Computed values

Task: estimate the HSE06 result for Li_In in bixbyite diindium trioxide (charge -1, spin 1/2, on the In site with 6 O at a mean 2.19 Å, about C1 symmetry, nucleus: In with 6 O at 2.09 to 2.28 Å, 2.28 Å from the atom with the most spin) (remark: this charge is never the stable one; the isotropic part lacks core polarization).
Answer: A(¹¹⁵In) principal value (smallest in magnitude) -53.7 MHz, indium-115 hyperfine tensor eigenvalue with the second-largest absolute value -55.4 MHz and largest-magnitude principal value of the ¹¹⁵In hyperfine tensor -60.5 MHz

Task: estimate the HSE06 result for Os_Ga in monoclinic indium gallium zinc oxide (InGaZnO4) (#10) (Ga and Zn ordered in rows, charge +2, spin 1/2, about Cs symmetry, nucleus: In with 6 O at 2.15 to 2.28 Å, 3.72 Å from the atom with the most spin) (remark: the isotropic part lacks core polarization).
Answer: A(¹¹⁵In) principal value (smallest in magnitude) -5.58 MHz, indium-115 hyperfine tensor eigenvalue with the second-largest absolute value -5.80 MHz and largest-magnitude principal value of the ¹¹⁵In hyperfine tensor -6.02 MHz